Computed values

With HSE, we obtain for TiSiO4 (space group Cmmm) a magnetization M of 0.00 μ_B/atom.
Calculations on YZrTaN4 (space group #62) with GGA-PBEsol yield a magnetization M of 0.00 μ_B/atom.
Calculations on SnGe2O6 (space group #162) with r²SCAN yield a magnetization M of 0.00 μ_B/atom.
Calculations on Rb9In4As7 (space group #2) with r²SCAN yield a magnetization M of 0.00 μ_B/atom.
Calculations on ordered Cs1.5K0.5HfO3 (space group #40) with r²SCAN yield a magnetization M of 0.00 μ_B/atom.
With r2SCAN+U, we obtain for FeGeO3 (space group #10) a magnetization M of 0.00 μ_B/atom.
With r2SCAN+rVV10, we obtain for In2BiSe (space group #141) a magnetization M of 0.00 μ_B/atom.
Calculations on BiSbTe3 (space group #11) with r2SCAN+rVV10 yield a magnetization M of 0.00 μ_B/atom.
Calculations on Ag2Cd2GaAsTe6 (space group Cm) with r²SCAN yield a magnetization M of 0.00 μ_B/atom.
With r2SCAN+rVV10, we obtain for Cs2NiSe16 (space group #90) a magnetization M of 0.00 μ_B/atom.
Calculations on ordered GeTe0.75S0.25 (space group #166) with r2SCAN+rVV10 yield a magnetization M of 0.00 μ_B/atom.
Calculations on CsNi2Ge2 (space group #139) with r²SCAN yield a magnetization M of 0.00 μ_B/atom.